* zinc chromite (I4₁/amd), H on the O site (H(O)), 1 of 16 replaced: PBEsol total magnetization of the cell 1 μ_B, max. atomic spin moment ms 3.333 μ_B
* zinc-blende aluminum arsenide (110) (F-43m), 10.1 Å thick layer: PBE+D4 ionization energy 5.39 eV; vs experimental value: AlAs (F-43m): ionisation energy = 6 eV
* Hf₂GeSiO₈ (C2): r²SCAN unit cell dimension a 6.760 Å, lattice parameter b 10.45 Å, cell parameter along the c axis 4.780 Å
* Ti₂AgCu (110) (P4mm), 6.7 Å thick layer: PBEsol mean NN distance 2.606 Å, height difference between the highest and lowest nuclei in the film 4.530 Å, smallest interatomic separation 2.490 Å
* Ta₂CS (11-20) (R-3m), 14.6 Å thick layer: SevenNet-0 (machine-learned potential) surface energy per unit area 1.51 J/m2
* Hg2PI (R3m), Se substituting for P, 25% Se: PBE unit cell dimension a 4.503 Å, cell parameter along the c axis 23.81 Å, average distance from the impurity site to the 4 nearest atoms 2.783 Å, relative change in mean atomic volume 1.721 %
* brookite titanium dioxide (010) (Pbca), 4.6 Å thick layer: PBEsol ionization energy 8.10 eV; vs experimental value: TiO2 (anatase, I41/amd): ionisation energy = 7.3 eV (valence band maximum relative to vacuum)
* magnesium orthostannate (Pbam): PBE0@PBE calculated electronic band gap 5.31 eV
* WMo₃N₄ (P-6m2), neutral N monovacancy (V(N)) (next to 6 Mo), 32 atoms per supercell: PBE DOS within ~0.4 eV of EF 0.428 states/eV per atom
* InAlSeTe (P3m1), sheet, 2 layers: r²SCAN (remark: doubtful) electron affinity χ 3.85 eV
* alpha-quartz silica (0001) (P3₂21), 10.9 Å thick layer: PBE+D3(BJ) electron affinity χ 4.51 eV; vs experimental value: SiO2 (phase not stated): electron affinity = 0.9 eV
* Ta₂NbP₃, (10-10) surface slab, t_film ≈ 10 Å, surface ∥ parent {11-20}_hex, W replacing the outermost Ta: LDA DOS within ~0.2 eV of EF 0.639 states/eV per atom
* CdZnO₂ (Pmn2₁), neutral Zn monovacancy (V(Zn)), relative to the pure elements, supercell of 32 atoms: SevenNet-l3i5 (machine-learned potential) ΔEf 4.93 eV
* Zr₃Ti₃V₂C₄N₄ (P2/m): MACE-MPA-0 (machine-learned potential) shear modulus (VRH average) 149.8 GPa, Hill Young's modulus EH 376.7 GPa, highest zone-center phonon frequency of the computed cell 679.9 1/cm, enthalpy of mixing ΔH_mix from the R-3m end members Ti₃VC₂N₂ and Zr₃VC₂N₂ 41.90 meV atom⁻¹
* HfSn2 (P6222), (0001) surface, 5.1 Å film: PBE DOS within ~0.2 eV of EF 0.896 states/eV per atom
* InGaN₂ (P3m1), Ge on the Ga site (Ge(Ga)), 1 of 9 replaced: PBEsol unit cell dimension a 3.358 Å, cell parameter along the c axis 5.520 Å, average distance from the impurity site to the 4 nearest atoms 1.933 Å, relative change in mean atomic volume 0.606 %
* Sr₄Fe₂NiPtO₁₂ (I4/mmm): PBE formation energy -1.72 eV per atom
* CSi₅N₈ (I-4), neutral Si-on-C antisite defect (Si(C)), relative to the pure elements, supercell of 56 atoms: r²SCAN (remark: doubtful: it includes the strain energy of another functional's geometry) ΔEf -5.90 eV
* rock-salt indium phosphide (Fm-3m), neutral In-on-P antisite defect (In(P)), 32 atoms per supercell: LDA (VWN) DOS within ~0.4 eV of EF 0.394 states/eV per atom
* Pb₃GeSn₂ (P3m1): PBE formation energy 0.20 eV per atom
* CdCl2-type cadmium bromide, atomically thin sheet, 1L: PBE+D3 calculated electronic band gap 3.25 eV; vs experimental value: bulk CdBr2 (R-3m): band gap = 4.5 eV
* TiIrBr₆ (C2), atomically thin sheet, 1L: r2SCAN+rVV10 magnetic moment per atom 0.12 μB/atom
* ZrPbSi₃Ge₅ (Imm2): PBE (remark: doubtful: it includes the strain energy of another functional's geometry) enthalpy of mixing ΔH_mix from the I-4m2 end members Pb₂Si₃Ge₅ and Zr₂Si₃Ge₅ 2.354 meV atom⁻¹
* BiSb₃SeTe₅ (Cm), neutral Se-on-Sb antisite defect (Se(Sb)) (site 2 of 3), relative to the pure elements, supercell of 30 atoms: PBE+D3(BJ) ΔEf 1.28 eV
* YIn₃, (111) surface slab, approximately 11 Å thick, with Pb on the outermost In sites: r²SCAN E_vac − EF 3.69 eV
* Cu2ZnSnS2Se2 (Fmm2): PBEsol unit cell dimension a 7.753 Å, lattice parameter b 7.836 Å, cell parameter along the c axis 11.07 Å
* yttrium niobate (P2/c): LDA harmonic mean of the directional hole effective masses 1.691 m_0
* GeSiO4 (C2221), (110) surface, 5.1 Å film: PBE+D3 electron affinity χ 4.33 eV
* TiWRh₂ (110) (P4/mmm), 9.8 Å thick layer: PBE DOS within ~0.2 eV of EF 1.111 states/eV per atom
* NaSn₂As₂ (R-3m): r2SCAN+SOC DOS within ~0.2 eV of EF 0.303 states/eV per atom
* ZrO2 (Pca21), (100) surface, 7.9 Å film: r²SCAN ionization energy 7.60 eV
* K₄NaCl₅ (R-3m): PBE unit cell dimension a 4.406 Å, cell parameter along the c axis 54.32 Å, theoretical density 1.946 g/cm³, mean NN distance 3.104 Å, smallest interatomic separation 2.965 Å